Crystal	Space group	Functional	Colour parameter L*	Colour parameter a*	b* (CIELAB color)	C*ab
MgPd4Sb	C2/m	DFT-r2SCAN	78	1	5	5